Calculated properties

La3Ti4O12 in Amm2, neutral La vacancy (site 3 of 3), 38-atom cell, from the pure elements
functional: r2SCAN+D3(BJ)
formation energy E_f: 7.22 eV

TiMn2Al in P4/mmm, neutral Ti-on-Al antisite, 32-atom cell, from the pure elements
functional: PET-OMat-S (machine-learned potential)
formation energy E_f: 0.25 eV

YbMgSn in P31m, No. 157, neutral vacancy on the ytterbium sublattice (V_{Yb}), 27-atom cell, chemical potentials of the pure elements
functional: r²SCAN
remark: doubtful
formation energy E_f: 2.19 eV

Ba2IrPtGe in P4/nmm, No. 129, neutral vacancy on the platinum sublattice (V_{Pt}), 30-atom cell, chemical potentials of the pure elements
functional: PBEsol
formation energy E_f: 0.73 eV

Zr3Se2Te4 in P-3m1, neutral Zr vacancy (next to 6 Te), 36-atom cell, from the pure elements
functional: rVV10
formation energy E_f: 4.33 eV

GaAlSb2 in R3m, No. 160, neutral interstitial copper atom (Cu_{i}), 32-atom cell, chemical potentials of the pure elements
functional: PET-OMat-S (machine-learned potential)
formation energy E_f: 1.09 eV

ScMnPt2 in P4/mmm, No. 123, neutral manganese antisite on the scandium site (Mn_{Sc}), 32-atom cell, chemical potentials of the pure elements
functional: r²SCAN
formation energy E_f: 1.40 eV

Ti2InS in R3m, No. 160, neutral interstitial oxygen atom (O_{i}), 28-atom cell, chemical potentials of the pure elements
functional: PBEsol
formation energy E_f: -2.97 eV

AuGaSe2 in P42/m, neutral Ga vacancy, 32-atom cell, from the pure elements
functional: r2SCAN+D3(BJ)
formation energy E_f: 3.62 eV

HgZn3SSe3 in P1, No. 1, neutral sulfur antisite on the selenium site (S_{Se}) (next to 1 Hg and 3 Zn), 32-atom cell, chemical potentials of the pure elements
functional: SevenNet-l3i5 (machine-learned potential)
formation energy E_f: -0.05 eV

Sn3Ge8C3 in Cm, No. 8, neutral vacancy on the tin sublattice (V_{Sn}) (site 2 of 3), 42-atom cell, chemical potentials of the pure elements
functional: HSE06
remark: doubtful: it includes the strain energy of another functional's geometry
formation energy E_f: 1.44 eV

Ta2WMoS8 in P3m1, No. 156, neutral tungsten antisite on the tantalum site (W_{Ta}) (site 1 of 2), 48-atom cell, chemical potentials of the pure elements
functional: r2SCAN+SOC
remark: doubtful: it includes the strain energy of another functional's geometry
formation energy E_f: 0.79 eV

K3NaZn2Sn2 in Pm, No. 6, neutral interstitial hydrogen atom (H_{i}), 32-atom cell, chemical potentials of the pure elements
functional: MACE-MPA-0+D3(BJ) (machine-learned potential)
formation energy E_f: 0.04 eV

Sr2PdAg in P21/m, No. 11, neutral vacancy on the silver sublattice (V_{Ag}), 32-atom cell, chemical potentials of the pure elements
functional: PBEsol
formation energy E_f: 0.57 eV

Sc2InAl5N8 in Pm, neutral N vacancy (site 5 of 8), 32-atom cell, from the pure elements
functional: HSE06
remark: doubtful: it includes the strain energy of another functional's geometry
formation energy E_f: 2.78 eV

Au3TaSe4 in P-43m, neutral Ta vacancy, 32-atom cell, from the pure elements
functional: PET-OMat-S (machine-learned potential)
formation energy E_f: 4.13 eV

Fe11Co2Pt2Ni in Pmm2, No. 25, neutral nickel antisite on the platinum site (Ni_{Pt}) (next to 2 Co, 10 Fe and 2 Ni), 32-atom cell, chemical potentials of the pure elements
functional: SevenNet-l3i5 (machine-learned potential)
formation energy E_f: 0.41 eV

In2GaAl3Sb6 in P-4m2, neutral Sb vacancy (site 1 of 3), 24-atom cell, from the pure elements
functional: WC
remark: doubtful: it includes the strain energy of another functional's geometry
formation energy E_f: 2.52 eV

L12 CrPd3 in Pm-3m, neutral O interstitial, 32-atom cell, Cr-rich
functional: PBEsol
formation energy E_f: 0.12 eV

ZnBi2O6 in P-31m, No. 162, neutral vacancy on the oxygen sublattice (V_{O}), 27-atom cell, chemical potentials of the pure elements
functional: HSE06
remark: doubtful: it includes the strain energy of another functional's geometry
formation energy E_f: 0.50 eV

Be12Mo in I4/mmm, neutral Mo vacancy, 52-atom cell, Mo-rich
functional: PBEsol
formation energy E_f: 3.53 eV

Ga3Al5Sb8 in R3m, No. 160, neutral antimony self-interstitial (Sb_{i}), 48-atom cell, chemical potentials of the pure elements
functional: PBEsol
formation energy E_f: 2.58 eV

Ba2ScPd4Sn3 in P-4m2, No. 115, neutral palladium antisite on the tin site (Pd_{Sn}) (5-fold site), 30-atom cell, chemical potentials of the pure elements
functional: HSE06
remark: doubtful: it includes the strain energy of another functional's geometry
formation energy E_f: 1.13 eV

Zr2TaNbN4 in P3m1, No. 156, neutral interstitial boron atom (B_{i}), 32-atom cell, chemical potentials of the pure elements
functional: SevenNet-l3i5 (machine-learned potential)
formation energy E_f: 2.87 eV